First-principles data

Bi4Sb2S3 (P-3m1, trigonal); r2SCAN+D3(BJ) (remark: without LO-TO splitting); highest phonon wavenumber at q = 0 (without LO–TO splitting): 225 cm-1
MnP-type platinum silicide, +4.5% shear strain between [010] and [100]; r²SCAN (remark: without LO-TO splitting); highest phonon wavenumber at q = 0 (without LO–TO splitting): 412 cm-1
ordered Sc0.5Al0.5N (P3m1, trigonal), -1.5% uniaxial strain along [11-20]; GGA-PBEsol (remark: without LO-TO splitting); highest phonon wavenumber at q = 0 (without LO–TO splitting): 669 cm-1
Sc3N2 (P-3m1); r²SCAN (remark: without LO-TO splitting); highest phonon wavenumber at q = 0 (without LO–TO splitting): 541 cm-1
MgCa2S3 (Immm); GGA-PBEsol (remark: without LO-TO splitting); highest phonon wavenumber at q = 0 (without LO–TO splitting): 279 cm-1
LiHg2BSe4 (I-4), +3% biaxial strain in the (001) plane; PET-MAD-S 1.6 (machine-learned potential) (remark: without LO-TO splitting); highest phonon wavenumber at q = 0 (without LO–TO splitting): 525 cm-1
NiRhMo2 (Pmmm, orthorhombic); LDA (remark: without LO-TO splitting); highest phonon wavenumber at q = 0 (without LO–TO splitting): 251 cm-1
SnCd3Te4 (I-42m, tetragonal); LDA (remark: without LO-TO splitting); highest phonon wavenumber at q = 0 (without LO–TO splitting): 154 cm-1